Calculated properties

Task: estimate the r²SCAN+rVV10 result for Au(100)/Cu₂ZnGeSe₄(001), fit 2 (remark: this method failed a lab check: work of separation).
Answer: work of separation 1.12 J/m^2

Q: What does r²SCAN+rVV10 give for MgTe₂(100)/KBr(100)?
A: The work of separation is 0.186 J/m^2, the minimum atom–atom distance between film and substrate is 3.61 angstrom and the interface dipole is 0.545 eV.

Q: What does r²SCAN+rVV10 give for Sn(110)/ZrNi₃(101̄1), fit 2?
A: The work of separation is 3.34 J/m^2, the minimum atom–atom distance between film and substrate is 2.46 angstrom and the contact potential difference is -0.204 eV.

Task: estimate the r²SCAN+rVV10 result for Fe(110)/4H SiC(101̄0) (remark: this method failed a lab check: work of separation).
Answer: work of separation 3.86 J/m^2

Q: What does r²SCAN+rVV10 give for YMg(110)/GaP(110) (remark: this method failed a lab check: work of separation)?
A: The work of separation is 2.46 J/m^2.

Q: What does r²SCAN+rVV10 give for AlSb(110)/HfSe₃(001)?
A: The work of separation is 0.307 J/m^2, the minimum atom–atom distance between film and substrate is 2.36 angstrom and the interface dipole is -0.294 eV.

Q: What does r²SCAN+rVV10 give for Fd-3m ZnRh2O4(100) on I-42m Cu2CdGeTe4(001)?
A: The work of separation is 1.82 J/m^2, the minimum atom–atom distance between film and substrate is 1.84 angstrom and the interface dipole is 0.898 eV.

Q: What does r²SCAN+rVV10 give for I-42m NiSi3P4(102) on C2/c LiTa3O8(110)?
A: The work of separation is 0.850 J/m^2, the minimum atom–atom distance between film and substrate is 1.68 angstrom and the interface dipole is -0.312 eV.

Task: estimate the r²SCAN+rVV10 result for the interface between In(101) and Ti-terminated Ti₂GaC(0001).
Answer: work of separation 3.11 J/m^2, interfacial work of adhesion (bounded above by 2γ of the metal) 1.03 J/m^2, θc 0 deg and interfacial separation 2.36 angstrom

Q: What does r²SCAN+rVV10 give for Ag(110)/Sr₃BiN(110) (remark: this method failed a lab check: work of separation)?
A: The work of separation is 1.30 J/m^2.

Q: What does r²SCAN+rVV10 give for I4/mcm TiSb2(112) on I4/mmm Pt2Si(101)?
A: The work of separation is 1.93 J/m^2, the minimum atom–atom distance between film and substrate is 2.58 angstrom and the contact potential difference is -0.521 eV.

Q: What does r²SCAN+rVV10 give for MgO(100)/Li₃P(0001)?
A: The work of separation is 0.760 J/m^2, the minimum atom–atom distance between film and substrate is 1.84 angstrom and the interface dipole is 0.244 eV.

Q: What does r²SCAN+rVV10 give for rhombohedral BaTiO₃(112̄0)/cubic CdS(110)?
A: The work of separation is 1.18 J/m^2, the minimum atom–atom distance between film and substrate is 2.44 angstrom and the interface dipole is -0.863 eV.

Task: estimate the r²SCAN+rVV10 result for MoB(001)/ZnO(101̄0) (remark: this method failed a lab check: work of separation).
Answer: work of separation 1.65 J/m^2

Task: estimate the r²SCAN+rVV10 result for ScAlN₂(010) [wurtzite (10-10)]/CaO(100).
Answer: work of separation 1.40 J/m^2, minimum atom–atom distance between film and substrate 2.16 angstrom and interface dipole 0.831 eV

Task: estimate the r²SCAN+rVV10 result for P4/mmm NbIr(100) on P42/n Ag4SiO4(101) (remark: this method failed a lab check: work of separation).
Answer: work of separation 4.18 J/m^2

Q: What does r²SCAN+rVV10 give for GeSb₂Te₄(0001)/BiOF(001)?
A: The work of separation is 0.313 J/m^2, the minimum atom–atom distance between film and substrate is 3.41 angstrom and the interface dipole is -0.0930 eV.

Q: What does r²SCAN+rVV10 give for LaRu₂(111)/W₂C(010)?
A: The work of separation is 4.01 J/m^2 and the minimum atom–atom distance between film and substrate is 2.02 angstrom.

Q: What does r²SCAN+rVV10 give for Ag(110)/Ba₂PCl(0001), fit 2 (remark: this method failed a lab check: work of separation)?
A: The work of separation is 0.487 J/m^2.

Q: What does r²SCAN+rVV10 give for Ni₂In₃(101̄0)/LaZn(111)?
A: The work of separation is 2.60 J/m^2, the minimum atom–atom distance between film and substrate is 2.55 angstrom and the contact potential difference is 1.76 eV.

Q: What does r²SCAN+rVV10 give for ZnGa₂S₄(100)/hexagonal GaN(112̄0)?
A: The work of separation is 0.612 J/m^2, the minimum atom–atom distance between film and substrate is 2.02 angstrom and the interface dipole is 1.35 eV.

Task: estimate the r²SCAN+rVV10 result for ZnGeAs₂(110)/SrN₂O₆(110).
Answer: work of separation 0.220 J/m^2, minimum atom–atom distance between film and substrate 2.33 angstrom and interface dipole 0.379 eV

Task: estimate the r²SCAN+rVV10 result for Cmcm FeAl6(111) on P63/mmc Ru(0001).
Answer: work of separation 4.33 J/m^2, minimum atom–atom distance between film and substrate 2.38 angstrom and contact potential difference -0.819 eV

Task: estimate the r²SCAN+rVV10 result for Na(110)/LaZn(111), fit 4.
Answer: work of separation 0.958 J/m^2, minimum atom–atom distance between film and substrate 2.90 angstrom and contact potential difference -0.508 eV